We ran rev-vdW-DF2 on P substituting for C (site 2 of 4) in Hf5Ti2C7 [P-1] (1 in 14) (remark: doubtful: it includes the strain energy of another functional's geometry) and found that its energy of substitution is 0.94 eV.